Computed values

According to G0W0 with the Bethe-Salpeter equation (from r2SCAN), lutetium oxyfluoride in R-3m has a G0W0-BSE energy of the first direct exciton of 6.42 eV.